rev-vdW-DF2 gives HfPt2S4Se2 (space group P-3m1) an elastic constant C13 of 23.17 GPa, an elastic constant C33 of 32.26 GPa, an elastic constant C44 of 18.37 GPa and a Poisson's ratio (Hill average) of 0.232.
PBEsol predicts that CuAgPtHf (space group I-4m2) has an elastic constant C13 of 157.1 GPa, an elastic constant C33 of 250.9 GPa, an elastic constant C44 of 79.08 GPa, a Drude plasma energy (mean over directions) of 3.258 eV, a Drude plasma energy (in the basal plane) of 3.660 eV and a Drude plasma energy (along c) of 2.249 eV.
PBEsol predicts that Ga2ScLa (space group P4/mmm) has an elastic constant C13 of 54.02 GPa, an elastic constant C33 of 116.7 GPa, an elastic constant C44 of 56.30 GPa, a Drude plasma energy (mean over directions) of 3.727 eV, a Drude plasma energy (in the basal plane) of 4.088 eV and a Drude plasma energy (along c) of 2.874 eV.
PBEsol gives PtGdCdGe2 (space group I-4m2) an elastic constant C13 of 87.50 GPa, an elastic constant C33 of 171.1 GPa, an elastic constant C44 of 48.58 GPa, a largest spin moment on one atom of 6.976 μB, a Poisson's ratio (Hill average) of 0.327 and a longitudinal speed of sound in a polycrystal of 3.930 km/s.